{"compound": "CsSbPo2", "space_group": "No. 14", "system": "Sb-site Al (AlSb), Δμ at the growth limit of lowest defect ΔH_f", "method": "r2SCAN+rVV10 with HSE06 band edges", "formation energy (E_F = E_g/2) [eV]": 0.46}
{"compound": "Cu2MgO4", "space_group": "No. 88", "system": "Mg-site Cr (CrMg), equilibrated with the crystal's decomposition phases", "method": "r2SCAN with HSE06 band edges", "remark": "further charges may be stable", "formation energy (E_F = E_g/2) [eV]": 1.70}
{"compound": "β-beryllium oxide", "system": "Be-site Co (CoBe), Δμ at the growth limit of lowest defect ΔH_f", "method": "r2SCAN with HSE06 band edges", "formation energy (E_F = E_g/2) [eV]": 1.55}
{"compound": "Sr5Ti2N6", "space_group": "No. 15", "system": "Sr-site La (LaSr), 8f site at (0.16, 0.38, 0.72), most favorable growth conditions for the defect", "method": "r2SCAN with HSE06 band edges", "remark": "further charges may be stable", "formation energy (E_F = E_g/2) [eV]": -0.19}